First-principles data

crystal & space group & system & theory & remark & calculated band gap narrowing [eV] & valence band edge relative to the perfect crystal's [eV] & conduction band edge relative to the perfect crystal's [eV] \\
\hline
hexagonal carborundum & P6_3mc, hexagonal & prismatic stacking fault on (11-20), 1/2[1-101] shift, periodic faults 31 Å apart & TASK on r2SCAN geometries & not checked against measurements & 0.092 & 0.088 & -0.004 \\
cubic aluminium arsenide & F-43m, cubic & extrinsic stacking fault on (111), repeat distance 52 Å & HSE06 on r2SCAN geometries & a shift away from the gap comes only from the repetition & -0.008 & 0.022 & 0.030 \\
BAs & F-43m & coherent twin boundary on (111), a rotation twin, under 2% compressive biaxial strain in the plane, repeated every 36 Å & r²SCAN & not checked against measurements; a shift away from the gap comes only from the repetition & -0.043 & 0.020 & 0.063 \\